Computed values

With hybrid DFT (HSE06), we obtain for the (110) surface of Zn3BeS4 (I-42m) (ending in S over 2 Zn, from the bulk band edges) a valence band maximum below the vacuum level of 6.77 eV.

Calculations on the (10-12) surface of SrAgAs (P63/mmc) (ending in AgAs over 2 Sr, from the bulk band edges) with DFT (r2SCAN) yield a valence band maximum below the vacuum level of 3.10 eV.

With hybrid DFT (HSE06), we obtain for the (310) surface plane of cubic Mg3ZnO4 (magnesium zinc oxide) (Pm-3m) (MgZnO2 termination above Mg2O2, from the bulk band edges) a valence band maximum below the vacuum level of 5.53 eV.

Calculations on the (001) surface of Ag2MgF8 (P21/c) (ending in F (out of AgF) over F, Ag (out of AgF), F, F, Mg, F, F, AgF, F, F, AgF and F, from the bulk band edges) with DFT (r2SCAN) yield a valence band maximum below the vacuum level of 9.80 eV.